{"compound": "amorphous InGaZnO4 of low density (4.75 g/cm³)", "system": "Ga atom (bonded to 4 O at 1.84 to 1.90 Å), defect-free, quenched sample 2", "method": "r²SCAN", "remark": "such values missed their lab check; a learned potential made the glass", "quadrupole coupling C_Q of ⁷¹Ga [MHz]": 15.0, "field-gradient asymmetry η": 0.45}
{"compound": "a-In–Ga–Zn–O with cation ratio In:Ga:Zn = 1:1:2", "system": "Ga atom (bonded to 4 O; 3.47 Å from the defect) at an O vacancy (charge +2; the missing O was bonded to 1 In, 1 Ga and 2 Zn; nearest metals Zn at 2.4 Å, Zn at 2.4 Å, Ga at 2.6 Å, Zn at 3.3 Å and Ga at 3.4 Å)", "method": "r²SCAN", "remark": "such values missed their lab check; a learned potential made the glass; includes a lasting rearrangement of the glass", "quadrupole coupling C_Q of ⁷¹Ga [MHz]": -13.9, "field-gradient asymmetry η": 0.36}